First-principles data

Within M06-2X, neutral Se on the Pb site (SePb) (next to 2 S, 1 Se and 3 Te) in Pb5S2SeTe2 (space group C2/m) (30-atom supercell) is found to have a calculated widest DOS gap near the Fermi level EF of 3.348 eV and a calculated occupied-unoccupied gap of 3.348 eV. A neutral vacant Se site (VSe) (site 2 of 2) in beryllium zinc selenide (BeZnSe2) (space group Pmc21) (32-atom supercell) was studied in evGW0@r²SCAN, where its calculated widest DOS gap near the Fermi level EF equals 3.349 eV and its calculated occupied-unoccupied gap equals 3.349 eV. Within HISS, tantalum ruthenium nickel silicide (Ta2RuNiSi2) (space group R3m) is found to have a calculated widest DOS gap near the Fermi level EF of 1.405 eV and a calculated occupied-unoccupied gap of 1.405 eV. Ga replacing Si (GaSi) in silicon disulfide (SiS2) (space group P21/c) (1/12 substitution) was studied in HISS, where its calculated widest DOS gap near the Fermi level EF equals 3.774 eV, its calculated occupied-unoccupied gap equals 0.483 eV, its net μ_spin per cell equals 1 Bohr magnetons and its largest local spin magnetic moment μ_spin equals 0.476 Bohr magnetons. Within HSE, Co replacing Ti (CoTi) in half-Heusler PtTiGe (space group F-43m) (1/8 substitution) is found to have a calculated widest DOS gap near the Fermi level EF of 0.917 eV, a calculated occupied-unoccupied gap of 0.000 eV, a net μ_spin per cell of 1.001 Bohr magnetons and a largest local spin magnetic moment μ_spin of 2.390 Bohr magnetons. Within HSE, neutral Mg on the Zn site (MgZn) (site 1 of 2) in magnesium zinc oxide (Mg3Zn4O7) (space group C2/m) (42-atom supercell) is found to have a calculated widest DOS gap near the Fermi level EF of 4.164 eV and a calculated occupied-unoccupied gap of 4.164 eV. A neutral vacant Se site (VSe) in potassium mercury tin selenide (K2HgSnSe4) (space group I-42m) (32-atom supercell) was studied in HSE, where its calculated widest DOS gap near the Fermi level EF equals 2.053 eV and its calculated occupied-unoccupied gap equals 2.053 eV. Experiment gives undoped K2HgSnSe4 (tetragonal) a band gap of 2.01 eV. Tl replacing In (TlIn) in sodium indium rhodium oxide (Na2InRhO4) (space group P2/m) (1/4 substitution) was studied in DD-r²SCANH, where its calculated widest DOS gap near the Fermi level EF equals 3.732 eV and its calculated occupied-unoccupied gap equals 3.732 eV. Neutral Te on the Se site (TeSe) (site 6 of 7) in MoW3Se7Te (space group Pm) (24-atom supercell) was studied in HISS+SOC, where its calculated widest DOS gap near the Fermi level EF equals 1.244 eV and its calculated occupied-unoccupied gap equals 1.244 eV. A neutral vacant S site (VS) (2-fold site) in Ga3In2P3S3 (space group Pm) (33-atom supercell) was studied in r²SCAN+D4, where its calculated widest DOS gap near the Fermi level EF equals 1.152 eV and its calculated occupied-unoccupied gap equals 1.152 eV. Tl replacing Ga (TlGa) (site 1 of 2) in indium gallium aluminum antimonide (InGa2Al3Sb6) (space group Pm) (1/8 substitution) was studied in HSE, where its calculated widest DOS gap near the Fermi level EF equals 1.173 eV and its calculated occupied-unoccupied gap equals 1.173 eV. Cd6STe5 (space group P3m1) was studied in TM, where its calculated widest DOS gap near the Fermi level EF equals 0.589 eV and its calculated occupied-unoccupied gap equals 0.589 eV.